Calculated properties

At the rev-vdW-DF2+SOC level, Ce₂GeCl₂ (P3̄m1, #164) shows a net magnetization of 0.35 Bohr magnetons per atom.

According to r²SCAN, Fe_Ni in K₂PdNiH₆ (P3̄m1, #164) (1 out of 6) has an energy of substitution of 1.00 eV.